Calculated properties

orthorhombic IrNi5Cu2Al8 (Cmmm, orthorhombic), +1% biaxial strain in the (001) plane / PBEsol / mean atomic volume 12.4 A^3/atom
rhombohedral K4GaTaCl12 (R-3m, rhombohedral) / PBE / mean atomic volume 29.2 A^3/atom